Calculated properties

BeCdSi2As4 (I-4, no. 82), Al_{Cd}, 1 in 4 / r²SCAN / unit cell dimension a: 5.590 Å / lattice parameter c: 10.83 Å / mean distance between the dopant and its 4 nearest neighbours: 2.471 Å / relative change in mean atomic volume: -1.035 %
SrSnS3 (Cmcm, no. 63), As_{S} (5-fold site), 1 in 18 / HSE06 / unit cell dimension a: 3.831 Å / unit-cell edge length b: 12.78 Å / lattice parameter c: 9.514 Å / mean distance between the dopant and its 2 nearest neighbours: 2.666 Å / relative change in mean atomic volume: 1.469 %